Formula & Case & Method & Remark & Result \\
\hline
the aqueous equilibrium [Ga(H2O)6]³⁺ + CHO2⁻ ⇌ [Ga(CHO2)(H2O)5]²⁺ + H2O & ligand, in any protonation state: formate & ωB97M-V/C-PCM//B3LYP-D4 with no outer waters & the same calculation in ωB97M-V/SMD missed its lab check & log10 K$_{assoc}$ at T = 25 °C 20.6 \\
binding of Cl⁻ to [GaCl$_2$(H$_2$O)$_4$]⁺ in water to give [GaCl$_3$(H$_2$O)] and 3 H$_2$O & - & PBE0-D3(BJ)/SMD//B3LYP-D4 with 12 explicit outer waters & the same calculation in ωB97M-V/SMD missed its lab check; the method's mean absolute error on like measurements is 2.2 log units & log10 K$_{assoc}$ at T = 25 °C 2.3 \\
reaction [Sn(H$_2$O)$_5$]²⁺ + C$_2$H$_3$O$_2$⁻ ⇌ [Sn(C$_2$H$_4$O$_2$)(OH)(H$_2$O)$_2$]⁺ + 2 H$_2$O in aqueous solution & ligand, in any protonation state: acetate & PBE0-D3(BJ)/SMD//B3LYP-D4 with no outer waters & the same calculation in ωB97M-V/SMD missed its lab check; the method's mean absolute error on like measurements is 8.8 log units & log10 K$_{assoc}$ at T = 25 °C 10.8 \\
the aqueous equilibrium [Mg(H2O)6]²⁺ + C2H4NO2⁻ ⇌ [Mg(C2H4NO2)(H2O)4]⁺ + 2 H2O & ligand, in any protonation state: glycinate & ωB97M-V/SMD//B3LYP-D4 with 12 explicit outer waters & this method missed its lab check; the method's mean absolute error on like measurements is 1.8 log units & log10 K$_{assoc}$ at T = 25 °C 5.4; standard reaction free energy ΔG° at 25 °C -30.6 kJ/mol \\
stepwise complex formation equilibrium [AuCl(H$_2$O)] + Cl⁻ ⇌ [AuCl$_2$]⁻ + H$_2$O in aqueous medium & - & ωB97M-V/SMD//B3LYP-D4 with no outer waters & this method missed its lab check; the method's mean absolute error on like measurements is 8.1 log units & log10 K$_{assoc}$ at T = 25 °C 14.1; standard reaction free energy ΔG° at 25 °C -80.6 kJ/mol \\
complex formation step CH$_4$N$_2$O + [In(H$_2$O)$_6$]³⁺ ⇌ [In(CH$_4$N$_2$O)(H$_2$O)$_5$]³⁺ + H$_2$O in aqueous medium & ligand, in any protonation state: urea & PBE0-D3(BJ)/SMD//B3LYP-D4 with 12 explicit outer waters & the same calculation in ωB97M-V/SMD missed its lab check; the method's mean absolute error on like measurements is 2.2 log units & log10 K$_{assoc}$ at T = 25 °C 0.8 \\
aqueous-phase complex formation equilibrium [Mo(H$_2$O)$_6$]³⁺ + H$_2$PO$_4$⁻ ⇄ [Mo(H$_2$PO$_4$)(H$_2$O)$_5$]²⁺ + H$_2$O & ligand, in any protonation state: phosphate & ωB97M-V/SMD//B3LYP-D4 with 12 explicit outer waters & this method missed its lab check; the method's mean absolute error on like measurements is 1.8 log units & log10 K$_{assoc}$ at T = 25 °C 3.7; standard reaction free energy ΔG° at 25 °C -21.3 kJ/mol \\
conversion of aqueous [Ru(H$_2$O)$_6$]²⁺ to [Ru(NO$_3$)(H$_2$O)$_5$]⁺ by uptake of NO$_3$⁻ and loss of H$_2$O & ligand, in any protonation state: nitrate & PBE0-D3(BJ)/SMD//B3LYP-D4 with 12 explicit outer waters & the same calculation in ωB97M-V/SMD missed its lab check; the method's mean absolute error on like measurements is 2.2 log units; a structure keeps a stray imaginary mode & log10 K$_{assoc}$ at T = 25 °C 4.9 \\